{"formula": "monoclinic TlIn2NpCl6", "sg": "C2/m", "xc": "r2SCAN+rVV10", "magnitude of the Np spin magnetic moment with spin-orbit coupling [μB]": 3.53}
{"formula": "tetragonal Ba2CoF6", "sg": "I4/mmm", "xc": "r2SCAN+U", "mean Ba Bader volume [Å^3]": 23.2, "mean Co Bader volume [Å^3]": 8.8, "mean F Bader volume [Å^3]": 13.5}